Calculated properties

P42/nmc tetragonal ZrO2, Sr on 6.25% of cation sites, compensating O vacancies on 3.12% of O sites, film constrained in plane to the (001) net of the polar phase, biaxially strained by 0%, own lowest-energy orientation, alloy modeled by one Zr30Sr2O62 SQS by DFT-r2SCAN (remark: the same calculation in r2SCAN+rVV10 missed its lab check; the tetragonal cell is distorted, and is tetragonal only on average) → mean static permittivity (at fixed strain) 37.3, static permittivity normal to the film (at fixed strain, with its fourfold axis in the film's plane) 40.9, lowest principal static permittivity (at fixed strain) 23.5, middle principal static permittivity (at fixed strain) 35.7, highest principal static permittivity (at fixed strain) 52.9
La-doped polar orthorhombic HfO2 (Pca2₁) with La on 12.5% of cation sites and charge-compensating vacancies on 3.12% of O sites, (001) growth plane, 0% biaxial strain, disorder represented by a single quasi-random Hf28La4O62 supercell by DFT-r2SCAN (remark: not checked against measurements) → mean static permittivity (at fixed strain) 24.8, static permittivity normal to the film (at fixed strain) 27.3, mean optical permittivity 4.64, static permittivity along the long axis a (at fixed strain) 22.5, static permittivity along b (at fixed strain) 24.6, static permittivity along the polar axis c (at fixed strain) 27.3
perovskite SrTiO3:La,Al (1 La_Sr + 1 Al_Ti per 8 f.u.), constant-strain, single-domain values at 0 K for one stress-free quasirandom P1 structure, pseudocubic axes ordered a ≤ b ≤ c by r²SCAN+rVV10 with PBEsol's Born charges and ε∞ (remark: this method missed its lab check; the cell is polar, so this may be a frozen ferroelectric's response; omits the quantum motion that keeps real SrTiO3 non-polar) → mean static permittivity 282, static permittivity along a 224, static permittivity along b 301, static permittivity along c 322
perovskite-structured CaHfO3, (001) film coherently strained by +3% in plane, P21/m, pseudocubic frame with a ≤ b, monodomain at 0 K and fixed strain by DFT-PBEsol (remark: not checked against measurements) → mean static permittivity 68.5, static permittivity normal to the film 23.4, static permittivity along a 49.2, static permittivity along b 133, static permittivity along c 23.3